Simulation summary

amorphous InGaZnO4, In atom (with a share of the trapped electrons; neighbours O at 2.17, 2.21, 2.25 and 2.27 Å; nearest metal Ga at 2.74 Å; 1.7 Å from the defect) at an O vacancy (charge 0; the missing O was bonded to 1 In, 1 Ga and 2 Zn; nearest metals In at 1.7 Å, Ga at 1.7 Å, Zn at 2.4 Å, Zn at 2.8 Å and In at 3.6 Å) by LAK ΔSCF on r2SCAN geometries (remark: not checked against measurements; a learned potential made the glass) → E_B(In 3d) − ⟨E_B(In 3d, defect-free film)⟩ -0.09 eV